Calculated properties

At the r2SCAN meta-GGA level, Y3RhAg [C2/m, No. 12] shows an unscreened Drude plasma frequency ħω_p of 2.52 eV, a lowest principal unscreened plasma frequency of 2.29 eV, a lowest plasmon energy ħω_pl of 11.94 eV, a plasmonic quality factor −ε1/ε2 at 633 nm of 0.25, a fraction of incident sunlight absorbed by an opaque specimen of 44 % and a VLT (10 nm film) of 34 %.

According to r2SCAN meta-GGA, Ti3SiC [Pnma, No. 62] has an unscreened Drude plasma frequency ħω_p of 3.42 eV, a lowest principal unscreened plasma frequency of 1.81 eV, a lowest plasmon energy ħω_pl of 19.08 eV, a fraction of incident sunlight absorbed by an opaque specimen of 48 %, a VLT (10 nm film) of 27 % and a spectral extent of optical hyperbolicity of 0.00 eV.

At the r2SCAN meta-GGA level, Hf2ZrTiN [P4/mmm, No. 123] shows an unscreened Drude plasma frequency ħω_p of 2.87 eV, a lowest plasmon energy ħω_pl of 9.93 eV, a plasmonic quality factor −ε1/ε2 at 633 nm of 0.08, a fraction of incident sunlight absorbed by an opaque specimen of 45 %, a VLT (10 nm film) of 31 % and a spectral extent of optical hyperbolicity of 0.00 eV.

According to r2SCAN meta-GGA, NiAlGe [P4/nmm] has an unscreened Drude plasma frequency ħω_p of 5.27 eV, a lowest principal unscreened plasma frequency of 4.04 eV, a lowest plasmon energy ħω_pl of 18.29 eV, a fraction of incident sunlight absorbed by an opaque specimen of 48 %, a VLT (10 nm film) of 27 % and a spectral extent of optical hyperbolicity of 0.00 eV.

At the r2SCAN meta-GGA level, Y2ZrRu3 [Cmmm] shows an unscreened Drude plasma frequency ħω_p of 6.10 eV, a lowest plasmon energy ħω_pl of 11.65 eV, a plasmonic quality factor −ε1/ε2 at 633 nm of 0.01, a fraction of incident sunlight absorbed by an opaque specimen of 44 %, a VLT (10 nm film) of 32 % and a spectral extent of optical hyperbolicity of 0.00 eV.

At the r2SCAN meta-GGA level, NpPd2Si2 [I4/mmm, No. 139] shows an unscreened Drude plasma frequency ħω_p of 4.08 eV, a lowest plasmon energy ħω_pl of 15.53 eV, a plasmonic quality factor −ε1/ε2 at 633 nm of 0.26, a fraction of incident sunlight absorbed by an opaque specimen of 43 %, a VLT (10 nm film) of 36 % and an average interband contribution to Im(ε) in the 800–2500 nm range of 32.

According to r2SCAN meta-GGA, Sr2Pd6SiSb [C2/m, No. 12] has an unscreened Drude plasma frequency ħω_p of 3.04 eV, a lowest principal unscreened plasma frequency of 2.48 eV, a lowest plasmon energy ħω_pl of 10.00 eV, a fraction of incident sunlight absorbed by an opaque specimen of 47 %, a VLT (10 nm film) of 28 % and a spectral extent of optical hyperbolicity of 0.00 eV.

According to r2SCAN meta-GGA, TiMnFeGa [F-43m, No. 216] has an unscreened Drude plasma frequency ħω_p of 4.37 eV, a lowest plasmon energy ħω_pl of 16.60 eV, a fraction of incident sunlight absorbed by an opaque specimen of 45 %, a VLT (10 nm film) of 29 % and an average interband contribution to Im(ε) in the 800–2500 nm range of 30.